Computed values

GeSiC2 [Ama2, no. 40], (100) surface plane, 10.6 Å film by r2SCAN (remark: doubtful: the cells may differ in a second way, such as a distortion that only some of them made, so their differences needn't come from the stated change) -> surface energy -0.20 J/m2